First-principles data

rev-vdW-DF2//r2SCAN+rVV10 run on clean (111) surface of copper, reaction [C5H4N]* + Ru(dmbd)(CO)3 → [C5H4N]Ru(dmbd)(CO)2* + CO (Ru(dmbd)(CO)3 = tricarbonyl(2,3-dimethylbutadiene)ruthenium) at a full inhibitor layer of pyridine (bound by pyridine → C5H4N* + ½ H2; 4.7 per nm²), less one molecule per cell,, 1.48 nm² supercell (remark: not checked against measurements; from a constrained structure, not a true saddle) finished: apparent activation energy relative to the separated reactants = 3.13 eV, reaction barrier from the adsorbed state = 3.90 eV
ωB97M-V//r2SCAN+rVV10 run on amorphous Si3N4 with surface densities of 4.3 NH2 and 4.3 NH per nm², reaction N-H* + Ru(tmm)(CO)3 → N-Ru(CO)3(tmm·H)* (Ru(tmm)(CO)3 = tricarbonyl(trimethylenemethane)ruthenium) at a full inhibitor layer of benzotriazole (bound by benzotriazole + NH2* → C6H4N3* + NH3; 3.4 per nm²), less one molecule per cell,, 1.16 nm² supercell (remark: not checked against measurements; from a constrained structure, not a true saddle; its edge-sharing tetrahedra may be unusually reactive; one patch of a glass that a learned potential made; the slab has a lower form; the true top may be higher) finished: apparent activation energy relative to the separated reactants = 0.64 eV, reaction barrier from the adsorbed state = 1.46 eV, TS energy on the inhibited surface relative to that on the uninhibited surface, each at its best site = 0.09 eV
optB88-vdW//r2SCAN+rVV10 run on amorphous SiO2 with 4.1 OH/nm², reaction O-H* + HfCp(NMe2)3 → O-Hf(C5H5)(NMe2)2* + HNMe2 (HfCp(NMe2)3 = (cyclopentadienyl)tris(dimethylamido)hafnium) at a full inhibitor layer of (dimethylamino)trimethylsilane (bound by SiMe3(NMe2) + H* → SiC3H9* + C2H7N; 2.8 per nm²), 1.45 nm² supercell (remark: not checked against measurements; from a constrained structure, not a true saddle; one patch of a glass that a learned potential made; the slab has a lower form) finished: apparent activation energy relative to the separated reactants = 1.31 eV, reaction barrier from the adsorbed state = 2.24 eV, TS energy on the inhibited surface relative to that on the uninhibited surface, each at its best site = 3.22 eV
rev-vdW-DF2//r2SCAN+rVV10 run on amorphous Al2O3 with 7.2 OH/nm², reaction O-H* + Hf(NMe2)4 → O-Hf(NMe2)3* + HNMe2 (Hf(NMe2)4 = tetrakis(dimethylamido)hafnium) at a full inhibitor layer of acetic acid (bound by AcOH + OH* → C2H3O2* + H2O; 5.4 per nm²), less one molecule per cell,, 1.11 nm² supercell (remark: not checked against measurements; from a constrained structure, not a true saddle; one patch of a glass that a learned potential made; the reference layer relaxed to a lower form; the slab has a lower form) finished: apparent activation energy relative to the separated reactants = 1.61 eV, reaction barrier from the adsorbed state = 2.49 eV